Calculated properties

## monoclinic Se3 Ta1 (No. 11)
r2SCAN+rVV10 results
remark: may be too low, without LO-TO splitting
highest phonon frequency: 267 cm-1

## cubic Cr4 Ga1 Se8 (No. 216)
r2SCAN results
highest phonon frequency: 283 cm-1
mean phonon frequency: 166 cm-1
Debye temperature of the mean phonon frequency: 319 K
widest phonon gap: 20 cm-1
zero point energy: 31.0 meV/atom
isochoric specific heat at 298 K: 0.335 J/(g K)

## trigonal Ag1 Cu1 F6 Mg1 (No. 163)
r2SCAN results
highest phonon frequency: 512 cm-1
highest longitudinal phonon frequency at gamma: 512 cm-1
mean phonon frequency: 266 cm-1
Debye temperature of the mean phonon frequency: 511 K
widest phonon gap: 19 cm-1
zero point energy: 49.5 meV/atom

## orthorhombic B1 Pd2 (No. 58)
r2SCAN results
highest phonon frequency: 663 cm-1
mean phonon frequency: 262 cm-1
Debye temperature of the mean phonon frequency: 503 K
widest phonon gap: 190 cm-1
zero point energy: 48.7 meV/atom
isochoric specific heat at 298 K: 0.282 J/(g K)

## itsiite (Ba2CaSi4B2O14)
r2SCAN results
highest phonon frequency: 1176 cm-1
highest longitudinal phonon frequency at gamma: 1176 cm-1
mean phonon frequency: 514 cm-1
Debye temperature of the mean phonon frequency: 986 K
widest phonon gap: 41 cm-1
zero point energy: 95.6 meV/atom

## cubic Ge1 In7 O8 Pt1 (No. 216)
r2SCAN results
remark: has imaginary modes; may be too low, without LO-TO splitting
highest phonon frequency: 726 cm-1

## monoclinic Cr1 Mg1 O4 (No. 12)
r2SCAN results
highest phonon frequency: 1087 cm-1
highest longitudinal phonon frequency at gamma: 1087 cm-1
mean phonon frequency: 426 cm-1
Debye temperature of the mean phonon frequency: 818 K
widest phonon gap: 261 cm-1
zero point energy: 79.3 meV/atom

## half-Heusler LuNiSb (No. 216)
r2SCAN results
highest phonon frequency: 204 cm-1
highest longitudinal phonon frequency at gamma: 203 cm-1
mean phonon frequency: 144 cm-1
Debye temperature of the mean phonon frequency: 276 K
widest phonon gap: 0 cm-1
zero point energy: 26.8 meV/atom